Simulation summary

We ran DFT-LDA on Al2BNP2 in Cm and found that its calculated min. direct gap is 0.250 eV. When Au4Pd3 in I4/mmm, tetragonal is calculated with EAM (force field) (remark: without LO-TO splitting), the highest-frequency Γ mode without LO–TO splitting is 175 1/cm.